First-principles data

Formula; Symmetry; System; Theory; Result
LiZnPO₄; I4̄; -; HSE06; calculated lowest direct bandgap 7.060 eV
SbSeCl; P6₃mc; 2D slab, 2L; evGW0@r2SCAN; calculated lowest direct bandgap 1.988 eV
CsAuF6; R-3m; -; HSE06; calculated lowest direct bandgap 4.753 eV
BaNiF₆; R3̄m; -; HSE06; calculated lowest direct bandgap 4.210 eV
SbInSeTe2; R3m; -; PBE0@PBE; calculated lowest direct bandgap 0.959 eV
In₂S₂Se; C2/c; (001) surface plane, film 8.9 angstroms in thickness; TM; calculated lowest direct bandgap 1.901 eV
Ag₂TeI₆; P3̄1m; 2D slab, 4L; r2SCAN+D3(BJ); calculated lowest direct bandgap 1.372 eV
Ca₂CdSbBi; Cmc2₁; (100) surface plane, film 7.0 angstroms in thickness; HISS; calculated lowest direct bandgap 0.623 eV
Na₂ScO₆I; R3̄; (112̄0) surface plane, film 11.0 angstroms in thickness; r2SCAN; calculated lowest direct bandgap 1.414 eV
HPbOI; Pnma; -; HSE06; calculated lowest direct bandgap 3.786 eV
SnSSe; C2/c; 2D slab, number of layers: 1; HSE06+D3; calculated lowest direct bandgap 2.088 eV
ordered Si₀.₅Ge₀.₅; C2; (100) surface plane, H-terminated 3.5 Å slab; TPSS; calculated lowest direct bandgap 3.885 eV
Fr₂ScInCl₆; Fm3̄m; (110) surface plane, film 11.6 angstroms in thickness; HSE06; calculated lowest direct bandgap 3.485 eV
GaAlSe₃; C2/m; 2D slab, 2L; HSE06+D3(BJ); "calculated lowest direct bandgap 2.521 eV; mh* (harmonic average over directions) 2.152 mₑ"
CdHg₄STe₄; Imm2; (100) surface plane, film 9.0 angstroms in thickness; TASK; calculated lowest direct bandgap 1.431 eV
MgCdI4; P2/m; -; LDA; calculated lowest direct bandgap 1.996 eV